| crystal | symmetry | case | method | remark | result |
|---|---|---|---|---|---|
| InGaZnO<sub>4</sub> | P2/m | point defect Au<sub>Ga</sub>, ordered Ga/Zn rows, net charge -1, S = 1/2 spin state, roughly Cs-symmetric | r²SCAN on HSE06 geometries | - | net spin on all the Au atoms 0.49 electrons; net spin on all the Ga atoms 0.00 electrons; net spin on all the In atoms 0.00 electrons; net spin on all the O atoms 0.50 electrons; net spin on all the Zn atoms 0.00 electrons |
| HfZrO4 | Pc | Au on Hf's site, polar orthorhombic phase, Hf and Zr in alternate (001) planes, charge -2, spin 1/2, about C1 symmetry | r²SCAN on HSE06 geometries | - | net spin on all the Au atoms 0.53 electrons; net spin on all the Hf atoms 0.01 electrons; net spin on all the O atoms 0.44 electrons; net spin on all the Zr atoms 0.01 electrons |
| zinc-blende Si<sub>0.5</sub>Ge<sub>0.5</sub> | - | point defect Au<sub>Si</sub>, an ordered alloy, charge +1, spin 1, about C1 symmetry | r²SCAN on HSE06 geometries | the ground state is unsure | net spin on all the Au atoms 0.30 electrons; net spin on all the Ge atoms 1.14 electrons; net spin on all the Si atoms 0.55 electrons |